Calculated properties

With GGA-PBEsol, we obtain for IrAu3 (space group Pm-3m) a mean atomic volume of 16.2 A^3/atom. With DFT-LDA, we obtain for Cd4S2Se3Zn (space group R3m, no. 160) a CBM effective mass of 0.06 m_0.